Computed values

At the rev-vdW-DF2 level, an ordered monolayer of the amine C10H6F17N (R-NH2 → RNH2*, R = 1H,1H,2H,2H-perfluorodecyl) on unmodified nickel (111) (areal density 2.75 nm⁻², 1-molecule supercell) (remark: this kind of calculation missed its lab check) shows a monolayer thickness d between the uppermost atoms of the uncoated substrate and of the molecules, neglecting H of 11.8 Å.
At the rev-vdW-DF2 level, an ordered monolayer of the alkyne C12H5F17 (R-C≡CH → RCC* + ½ H2, R = 1H,1H,2H,2H-perfluorodecyl) on bare Ir(111) (2.24 molecules per nm², 1 per cell) (remark: this kind of calculation missed its lab check) shows a monolayer thickness d between the uppermost atoms of the uncoated substrate and of the molecules, neglecting H of 10.4 Å.